First-principles data

Calculations on a 5-atom Au cluster on Rh(111) (lowest form found, unreacted with the surface) with RPBE (remark: the same calculation in r2SCAN+rVV10 missed its lab check; a larger cell may hold a lower, longer shape) yield a −E<sub>form</sub> per atom of the adsorbed cluster, relative to isolated adatoms (positive = stable) of 0.10 eV, a ΔE for detaching one adatom to infinite separation on the surface of 0.23 eV, an energy per atom relative to the bulk metal of -0.09 eV, an average energy per atom needed to remove all atoms of the cluster from the surface to vacuum as free atoms of 2.55 eV and a ΔE of fission into supported clusters of size 3 and 2 of 0.18 eV.
Calculations on a •N=Si2 center near the interface of Si<sub>3</sub>N<sub>4</sub> on Si(001) (0.1 Å into the Si from interface 2, total charge 0, reaction: N-H → bare N + H in a nearby bond) with HISS (remark: one path at one site in one model; not checked against measurements) yield a ΔE‡ (forward) of 2.93 eV, a reverse energy barrier of 1.10 eV and an energy of reaction (final minus initial state) of 1.83 eV.
Calculations on a single Ta adatom on Si(111), with one CH3 on each top Si atom (unreacted with the surface) with r²SCAN+rVV10 (remark: this method missed its lab check; may include a change of the surface itself; rests on an intact structure that is metastable against reacting with the surface; a lower structure may have been missed) yield an adatom binding energy E<sub>b</sub>, free-atom reference (positive = bound) of 0.26 eV.
With ωB97M-V//ωB97X-D3(BJ), we obtain for electron-impact ion-pair formation from gas-phase PtBr(CO) producing PtBr⁻ and CO⁺ (remark: not checked against measurements; unsure, as CCSD(T) disagrees; includes a large, rough spin-orbit shift) a minimum energy thermochemically required for the reaction at 0 K of 14.55 eV.
Calculations on H<sub>2</sub>O* + Br* → HBr* + OH* on Si-terminated tetragonal MoSi<sub>2</sub>(112) with harmonic transition-state theory on RPBE//rev-vdW-DF2 yield a log10 of the backward rate constant in site⁻¹ s⁻¹ at 300 °C and unit coverages of 11.5.
Calculations on Te_Se point defect in suspended monolayer 2H-WSe<sub>2</sub> with r²SCAN+rVV10 (remark: not checked against measurements) yield a formation energy in the 0 charge state from solid Te and solid Se of 0.88 eV.
With CCSD(T)//PBE0-D3(BJ), we obtain for the gas-phase reaction BCl2(NHMe) → BHCl2 + HN=CH2 (remark: not checked against measurements) an enthalpy of reaction at 298 K of 235.8 kJ/mol.
With RPBE//rev-vdW-DF2, we obtain for the decomposition CH<sub>3</sub>N* → CH<sub>3</sub>* + N* over Si-terminated PtSi(011), indexed with b < a < c (remark: not checked against measurements; the surface itself rearranges) a ΔE of reaction with adsorbates at infinite separation of -0.08 eV.
Calculations on the reaction Ru(tmm)(CO)3 → C7H5O3Ru* + H* (by C-H scission; Ru(tmm)(CO)3 = tricarbonyl(trimethylenemethane)ruthenium) at a full inhibitor layer of pyridine (bound by pyridine → pyridine*; 2.5 per nm²) on bare Ru(0001) (1.57 nm² cell) with optB88-vdW//r²SCAN+rVV10 (remark: not checked against measurements; an unconfirmed saddle; the inhibitors move aside, over an unknown barrier) yield an E<sub>TS</sub> relative to the separated reactants of 0.59 eV, an activation barrier relative to the adsorbed state of 1.33 eV and an inhibitor-induced shift in transition-state energy (inhibited minus uninhibited surface, each at its best site) of 3.31 eV.
Calculations on a restructured bare (001) surface of monoclinic HfO<sub>2</sub> following exchange of 0.9 oxygen atoms per nm² for 2 Cl apiece (surface area of 1.05 nm² per cell) with HSE06//r²SCAN+rVV10 yield a vacuum-level shift ΔE<sub>vac</sub> from the unmodified surface, with the slab-interior potential as reference of 0.34 eV.
Calculations on the gas-phase ion-pair formation e⁻ + ZnEt(OSiH3) → Zn(OSiH3)⁻ + C2H5⁺ + e⁻ with r²SCAN-D4//ωB97X-D3(BJ) (remark: not checked against measurements) yield a minimum energy thermochemically required for the reaction at 0 K of 9.03 eV.
Calculations on a surface Ni atom (bonded to 6 Al and 4 Ni, and to Al of the adsorbate; 0.2 Å below the adsorbate-free surface's top heavy atom) beside intact adsorbed AlMeCl2 on clean (110)-oriented NiAl surface (surface coverage 1.08 nm⁻²) with r²SCAN+rVV10 yield a Ni-Al bond length (min) of 2.39 Å, a length of the longest nickel–aluminum bond of 2.51 Å, a Ni-Ni bond length (min) of 2.76 Å, a longest Ni–Ni bond of 2.91 Å and a length of the Ni-Al bond to the adsorbed species of 2.36 Å.
Calculations on polar orthorhombic (Pca21) Hf0.5Zr0.5O2 with Al on 6.25% of the cation sites and Ta on 6.25% of the cation sites (stress-free, one quasi-random Hf14Zr14Al2Ta2O64 cell) with DFT (LDA) (remark: not checked against measurements) yield a unit-cell parameter a of 5.193 Å, a b-axis length of 4.958 Å and a c-axis lattice constant of 4.990 Å.
With r²SCAN + Boltzmann transport with a constant mean free path, we obtain for Ga<sub>2</sub>Mg in P6<sub>3</sub>/mmc, No. 194 (structure optimized with r2SCAN) (remark: this method missed its lab check) an ordinary low-field Hall coefficient R<sub>H</sub> for B ∥ a at 295 K (negative for electrons) of -5.12 ×10⁻¹⁰ m³/C, a low-field ordinary Hall coeff. (295 K, B ∥ c, n-type negative) of -3.42 ×10⁻¹⁰ m³/C and a directionally averaged low-field Hall coefficient R<sub>0</sub> at T = 295 K of -4.55 ×10⁻¹⁰ m³/C.
With ωB97M-V//ωB97X-D3(BJ), we obtain for gaseous Ir(iPr-amd)(CO)2 (name: dicarbonyl(N,N'-diisopropylacetamidinato)iridium) a contribution of nitrogen 2p atomic orbitals to the molecular orbital that loses an electron on vertical ionization of 70 %, a contribution of iridium 5d atomic orbitals to the molecular orbital that loses an electron on vertical ionization of 15 %, a contribution of carbon 2p atomic orbitals to the molecular orbital that loses an electron on vertical ionization of 8 % and a root-mean-square radius of the orbital emptied on vertical ionisation of 2.0 Å.
Calculations on an O atom (bonded to 3 In and 1 Ga at 1.86 to 2.37 Å) in amorphous In-Ga-Zn-O (In:Ga:Zn = 10:1:1) (defect-free, melt-quenched sample 3) with r²SCAN with semicore states (remark: such values missed their lab check; a learned potential made the glass) yield an electric quadrupole coupling constant C_Q of the O-17 nucleus of -3.00 MHz.